First-principles data

Re2 S3 Se1, sheet | DFT-LDA | formation energy -0.43 eV atom⁻¹
Al2 Ga1 N3 (I4/mmm, tetragonal) | PET-OMat-S (machine-learned potential) | formation energy -0.84 eV atom⁻¹
C1 Hf1 N1 W1 (P4/mmm, tetragonal) | PET-MAD-S 1.6 (machine-learned potential) | formation energy -0.74 eV atom⁻¹
CrTiCN (R3m) | GGA-PBE | formation energy -0.74 eV atom⁻¹